DFT results

tetragonal HfO₂, (1 0 0) facet, 5.3 Å film | rSCAN | electron affinity 1.92 eV [observed: HfO2 (phase not stated): electron affinity 2.5 eV]
ZrSSe, sheet | PW91 | electron affinity 5.30 eV
LaNaOSe (space group R3m), (11-20) facet, 6.0 Å film | r2SCAN | electron affinity 2.17 eV
BN (space group P-6m2), free-standing 2D crystal, 2 layers | r²SCAN+rVV10 (remark: doubtful) | electron affinity 1.02 eV [observed: BN (cubic, F-43m): electron affinity -0.3 eV]
In₆AsP₂Sb₃ (space group P31m), (10-10) facet, 20.1 Å film | B3LYP+D4 (remark: doubtful: the step to a band edge, which was taken from another method's bands, may not hold here) | electron affinity 4.17 eV
m-ZrO₂, (0 1 0) facet, 7.9 Å film | r2SCAN | electron affinity 1.26 eV [observed: ZrO2 (phase not stated): electron affinity 2.4 eV]
Al₂GaP₂As (space group P3m1), (11-20) facet, 5.9 Å film | PBEsol | electron affinity 5.15 eV
Sb2Te2S, sheet | HSE06+D3(BJ) | electron affinity 4.25 eV
PtS2, sheet | r2SCAN | electron affinity 4.66 eV
rutile ZnF₂, (1 1 0) facet, 13.6 Å film | PBE0@PBE | electron affinity 4.22 eV
ZnGaInO₄ (space group R3m), (11-20) facet, 5.0 Å film | revPBE+D3 | electron affinity 4.30 eV
Mo₂SeS₃ (space group Cm), free-standing 2D crystal, 1 layer | PBE (remark: doubtful) | electron affinity 3.84 eV
CdTeMoO₆ (space group P-42₁m), free-standing 2D crystal, 2 layers | r²SCAN+rVV10 | electron affinity 4.89 eV
Mg₅S₃Se₂ (space group Cm), (0 1 0) facet, 6.1 Å film | HSE06 | electron affinity 2.82 eV
GaAlNAs (space group P3m1), (11-20) surface, 3.6 Å film | PBEsol | electron affinity 3.27 eV
ScN, (001) film, about 9 Å thick, with In for the outermost Sc | PBE | electron affinity 3.58 eV
TiHfO₄ (space group P2₁/m), (0 1 0) facet, 7.3 Å film | PBE (remark: doubtful: the cells may differ in a second way, such as a distortion that only some of them made, so their differences needn't come from the stated change) | electron affinity 3.92 eV
Sn₂S₃Se (space group Pm), free-standing 2D crystal, 2 layers | PBE+D3(BJ) | electron affinity 5.22 eV
Ga₂NP (space group P3m1), (11-20) facet, 7.0 Å film | r2SCAN | electron affinity 4.10 eV
MgZnO2 (space group Cm), (010) surface, 6.5 Å film | PBEsol | electron affinity 3.62 eV
Ge (space group I4/mmm), (1 0 0) facet, 10.3 Å film, hydrogen-capped | AM05 | electron affinity 3.42 eV
alpha-quartz GeO2 (space group P3221), (0001) surface, 7.6 Å film | r2SCAN | electron affinity 5.20 eV
Ca₃SSe₂ (space group P-6m2), (11-20) facet, 6.1 Å film | PBE | electron affinity 2.61 eV
1T-HfS2 (space group P-3m1), sheet, 1 layer | optB88-vdW | electron affinity 5.32 eV
zinc-blende InSb (space group F-43m), (110) surface, 7.0 Å film | PBE+D3 | electron affinity 4.28 eV [observed: electron affinity 4.59 eV (single crystal, (110) face, photoelectric threshold minus gap)]
HfSr₂SiO₆ (space group Fm-3m), (1 1 0) facet, 8.2 Å film | HSE06@PBE | electron affinity 3.58 eV
HgBaO₂ (space group R-3m), (11-20) facet, 8.4 Å film | PBE+D3(BJ) | electron affinity 2.06 eV
MgGeN₂ (space group R-3m), (11-20) facet, 4.4 Å film | PBE | electron affinity 4.12 eV
Mg₂Sb₂Se₅S, free-standing 2D crystal | PBE (remark: doubtful) | electron affinity 4.95 eV
alpha-Sn, (0 0 1) facet, 6.6 Å film, hydrogen-capped | revPBE | electron affinity 4.01 eV
Si₃C₂Ge (space group Imm2), (1 0 0) facet, 9.7 Å film | PBE+D3(BJ) | electron affinity 4.69 eV
corundum-type In₂O₃ (space group R-3c), (0001) facet, 7.4 Å film | PBE | electron affinity 5.08 eV [observed: In2O3 (Ia-3): electron affinity 4.5 eV]